Calculated properties

| compound | space group | case | theory | result | measured |
|---|---|---|---|---|---|
| w-AlN | - | -1% biaxial strain in the (0001) plane | GLLB-SC | hole effective mass m$_h$* harmonically averaged over directions 0.763 m_e | - |
| w-BN | No. 186 | at 6 GPa | DFT (PBEsol) | a-axis length 2.530 Å; c lattice constant 4.185 Å; crystal density 3.554 g/cc; avg. NN distance r$_{NN}$ 1.552 Å; shortest N–neighbor distance in the first coordination shell 1.552 Å; longest N–X distance (X = first-shell neighbor) 1.566 Å | BN (w-BN, P63mc) at ambient pressure: a = 2.55, c = 4.213 Å (298 K, X-ray structural analysis); BN (wurtzite, P63mc) at ambient pressure: density 3.48 g/cm³ (300 K) |